Within optB86b-vdW, R-type 2L-WS2 in a sliding-induced stacking transition from AbA BcB to AbA CaC (under a vertical pressure of 2 GPa, sites lettered from the bottom, anions in capitals) (remark: not checked against measurements; this method probably binds layers somewhat too strongly) is found to have an interlayer slip barrier of 26.12 meV per unit cell and an interlayer sliding barrier per unit area of 3.005 meV Å⁻².

Within HSE06 on r2SCAN geometries, an O atom (bonded to 1 In and 2 Ga; 2.75 Å from the defect) at an O vacancy (charge 0; the missing O was bonded to 2 Ga and 2 Zn; nearest metals Zn at 1.5 Å, Ga at 1.5 Å, Zn at 2.3 Å, Ga at 2.3 Å and Ga at 3.5 Å) in amorphous In-Ga-Zn oxide (In:Ga:Zn = 1:3:2) (remark: such values missed their lab check; a learned potential made the glass) is found to have a ¹⁷O quadrupole coupling C_Q (eQV_zz/h) of 5.14 MHz.

Within DFT (PBEsol), a S adatom on W(211) (remark: not checked against measurements) is found to have an energy of adsorption from the free atom (negative for stable adsorption) of -6.432 eV.

Within HSE06 + one-dimensional multiphonon theory, a defect pair of a W substitutional on Hf and H at an interstitial site in monoclinic HfO2 (P21/c, No. 14) (net spin 1 μB at charge -2 and 0 μB at charge -3) (remark: such values missed their lab check badly, and real capture can be far faster) is found to have an electron capture cross-section σ_n at 300 K via direct multiphonon emission, defect charge q = -2 before capture of 4.7e-19 cm², an electron capture cross-section σ_n at 150 K via direct multiphonon emission, defect charge q = -2 before capture of 2.9e-20 cm², an electron capture cross-section σ_n at 450 K via direct multiphonon emission, defect charge q = -2 before capture of 1.7e-18 cm², a direct multiphonon electron capture coefficient at 300 K for the defect in charge state -2 of 4.4e-12 cm³/s and an activation energy of the electron capture cross-section near 300 K, charge state -2 of 0.09 eV.

Within DFT-LDA, a bilayer of GaSe-type Ga2SSe (S-Ga-Ga-Se from the bottom) on PtSe2 in AbC AbbA stacking (sites lettered from the bottom, anions in capitals, strained to a common lattice) (remark: not checked against measurements) is found to have a VBM energy with the top-side vacuum level set to zero of -5.193 eV and an E_C − E_vac,top of -4.053 eV.

H at an interstitial site in rhombohedral perovskite LaAlO3 (net spin 1 μB at charge 0 and 0 μB at charge -1) was studied in HSE06 hybrid DFT (remark: one charge is never the lowest (negative U); one vibration describes it poorly; such barriers missed their lab check, and real ones can be far lower), where its E_b (Marcus), electron capture, q = 0 equals 0.04 eV.

Within r2SCAN+rVV10 with HSE06 band edges, interstitial O in zinc-blende CdTe (F-43m) (remark: a lower state may be missing; spin-orbit coupling matters here, and is left out) is found to have a charge-state transition level (0/2−) referenced to the VBM of 1.18 eV and a charge-state transition level (0/2−) under the CBM of 0.39 eV.

Within r2SCAN meta-GGA, interstitial O near the interface of amorphous Al2O3 on amorphous InGaZnO4 (0.5 Å into the amorphous InGaZnO4 from interface 2, bonded to 1 O + 1 Zn at charge +2, bonded to 1 Al + 2 In + 1 Zn at charge -2) (remark: one site in one model; a metastable level in HSE06; the glass itself may hold the carrier; not converged with the cell's size; its depth differs with its charge; the same calculation in HSE06 missed its lab check) is found to have an E(0/-1) − E_V, with E_V of amorphous InGaZnO4 of 0.79 eV.

N atom migration along the coincidence-matched Ir(111)/TiN(111) heterointerface with Ti-terminated TiN (matched at 16:13 surface cells, rotated by 13.9°, TiN strained by 0.8% and 0.8%) was studied in RPBE (remark: the same calculation in r2SCAN missed its lab check; an idealized interface), where its excess energy of N on a substitutional site over the most favorable N configuration there equals 0.81 eV and its relative energy of interstitial N, referenced to the most stable N state there equals 0.00 eV.

initially bare amorphous Al2O3, after replacing 9.9 O per nm² by S (1.11 nm² cell) was studied in r2SCAN+rVV10 (remark: a rebuilt layer, which a real surface needn't reach; one patch of a glass that a learned potential made; the slab may be too thin), where its vacuum level offset between the modified and unmodified surfaces (modified minus unmodified), referenced to the bulk-like region of the slab equals 1.90 eV.

Within LAK on r2SCAN geometries, a Zn atom (bonded to 4 O and 1 H; to 5 O without the defect; 1.99 Å from the defect) at an O vacancy holding two H (charge +2; as one H on metal and a hydroxyl; the missing O was bonded to 1 In and 3 Zn; nearest metals Zn at 1.7 Å, In at 1.9 Å, Zn at 2.2 Å, Zn at 2.7 Å and In at 3.3 Å) in amorphous ternary oxide containing indium and zinc in a mole ratio of 1 to 2 (remark: such values missed their lab check; a learned potential made the glass) is found to have a QCC C_Q for Zn-67 of -12.0 MHz.

Within HISS, a near-interface V_N–H defect in the Al2O3/GaN(0001) stack (1.5 Å into the GaN from interface 1, the Ga face, (0001), of GaN against Al2O3) (remark: one site in one model; the passivant doesn't stay bonded at the defect; includes a wider rearrangement of the stack; its depth differs with its charge; the same calculation in HSE06 missed its lab check) is found to have an energy of the +4/+2 transition level relative to the valence-band edge of GaN of 1.99 eV and an energy of the +2/0 transition level relative to the valence-band edge of GaN of 3.05 eV.

An O atom (bonded to 2 In, 1 Ga and 1 Zn at 1.91 to 2.24 Å) in a-In–Ga–Zn–O with cation ratio In:Ga:Zn = 3:2:1 (defect-free, quenched sample 4) was studied in HSE06 on r2SCAN geometries (remark: such values missed their lab check; a learned potential made the glass), where its ¹⁷O quadrupole coupling C_Q (eQV_zz/h) equals 3.42 MHz.

Within RPBE, carbon impurity diffusion along the Σ7 [-111](321) STGB of FCC iridium (remark: the same calculation in r2SCAN missed its lab check) is found to have an excess energy of C on a substitutional site over the most favorable C configuration there of 0.80 eV and a relative energy of interstitial C, referenced to the most stable C state there of 0.00 eV.

A Sn substitutional on Zn in zinc-blende ZnTe (neutral, Sn relaxed off the site, like an interstitial beside a vacancy) was studied in DFT (PBEsol), where its d(Sn–Te) for the 3 closest Te neighboring Sn or its starting site equals 2.90 Å, its Sn–Te bond-stretching force constant k (3 closest Te among the neighbours of Sn and of its original site) equals 4.1 eV/Å², its d(Sn–Zn) for the 3 closest Zn neighboring Sn or its starting site equals 3.15 Å, its Sn–Zn bond-stretching force constant k (3 closest Zn among the neighbours of Sn and of its original site) equals 1.1 eV/Å², its tin–tellurium separation for the 4th closest Te in the combined coordination environment of Sn and its unrelaxed site equals 4.11 Å and its Sn–Te bond-stretching force constant (4th closest Te atom among the neighbours of Sn and of its original site) equals 0.0 eV/Å².

Within optB88-vdW//rev-vdW-DF2, the reaction (Cp)* → cyclo[CCHCHCHCH]* + H* on Si-terminated hexagonal MoSi2(10-11) (remark: the same calculation in rev-vdW-DF2 missed its lab check) is found to have a forward barrier E_a,fwd, referenced to the adsorbed reactant of 1.31 eV.

An O atom (bonded to 2 In and 1 Zn; 3.26 Å from the defect) at an O vacancy holding one H (charge -1; as H on metal; the missing O was bonded to 3 In and 1 Zn; nearest metals Zn at 1.8 Å, In at 1.9 Å, Zn at 2.0 Å, In at 2.8 Å and In at 3.7 Å) in amorphous ternary oxide containing indium and zinc in a mole ratio of 1 to 3 was studied in LAK on r2SCAN geometries (remark: such values missed their lab check; a learned potential made the glass; it may ionize in a larger cell; metals trap two of the electrons, and in HSE06 such forms are almost never as stable as charge +1; includes a lasting rearrangement of the glass; the sign means little, as η is near 1), where its ¹⁷O quadrupole coupling C_Q (eQV_zz/h) equals -2.44 MHz.

Within r2SCAN+rVV10, an N atom (bonded to 2 C and Si, and to Si of the surface) of intact adsorbed SiMe2(NMe2)2 on low-cristobalite SiO2(101) with surface fluorine at an areal density of 4.9 nm⁻² (coverage 0.61 per nm²) is found to have a nitrogen–carbon bond length of 1.49 Å, a nitrogen–silicon bond length of 1.87 Å, a d(N–Si_surf) of 2.04 Å and a z − z(top heavy atom of the adsorbate-free surface) of 0.6 Å.

Within ωB97M-V/SMD//B3LYP-D4 with no outer waters, the aqueous equilibrium [Ga(C3H2O4)2(H2O)2]⁻ + C3H2O4²⁻ ⇌ [Ga(C3H2O4)3]³⁻ + 2 H2O (ligand, in any protonation state: malonate) (remark: this method missed its lab check; the method's mean absolute error on like measurements is 9.3 log units) is found to have a lg K for complex formation at 25 °C of 12.5 and a standard reaction free energy ΔG° at 25 °C of -71.4 kJ/mol.

A defect pair of a Zr substitutional on La and an O vacancy defect in A-La2O3 (charge -2, spin 3/2, on the O site with 4 La at a mean 2.39 Å, about C3v symmetry, nucleus: Zr with 3 O at 2.06 Å, part of the defect, 3.42 Å from the atom with the most spin) was studied in HSE06 hybrid DFT (remark: hardly checked against measurements for such a metal; the isotropic part is numerically unsure by about 3 MHz; the isotropic part lacks core polarization), where its a_iso(⁹¹Zr) equals 55.0 MHz.

O vacancy near the amorphous La2O3/amorphous SiO2 interface (4.1 Å into the amorphous La2O3 from interface 1, at a site bonded to 4 La) was studied in HSE06 hybrid DFT (remark: one site in one model; shallow levels aren't counted; a nearby site is lower; a lower state of another sort isn't counted; a lower structure may be missing), where its stable charge state at the a-La2O3 VBM equals 2 e and its equilibrium defect charge in the n-type limit, E_F = E_C of amorphous La2O3 equals 0.00 e.

Within optB86b-vdW on r2SCAN geometries, a Mn substitutional on Ti in RuTi (Pm-3m, No. 221) (remark: not checked against measurements; may not be converged with the cell's size) is found to have a Mn impurity formation energy, referenced to bulk Mn and bulk Ti of 1.57 eV.

Within HSE06 hybrid DFT, a defect pair of a Si substitutional on Ga and a Ti substitutional on Ga in β-Ga2O3 (C2/m, No. 12) (charge +1, spin 1/2, on the Ga site with 4 O at a mean 1.84 Å and the Ga site with 6 O at a mean 2.00 Å, about Cs symmetry, nucleus: Ti with 6 O at 1.96 to 2.14 Å, part of the defect and with the most spin) (remark: transition-metal guests' couplings missed their lab check; much of the isotropic part may be the PAW potential's error; the orbital term is left out, and may be large) is found to have an A_iso(⁴⁷Ti) of 39.4 MHz.

Within r2SCAN+rVV10//rev-vdW-DF2, SiH2I2* → SiH2I* + I* on Si-terminated tetragonal WSi2(112) with 5.6 I/nm² preadsorbed (1.24 nm² cell) (remark: the same calculation in rev-vdW-DF2 missed its lab check on clean surfaces' barriers; the layer has a lower arrangement that the search missed; the surface itself rearranges; the layer rearranges into a higher form than its reference, and a lower one may exist; may include a further rebuilding of the surface) is found to have a TS energy vs. gas-phase reactant of 1.18 eV and a transition-state destabilisation relative to the clean surface, both energies referenced to the gas (positive = less stable) of 1.61 eV.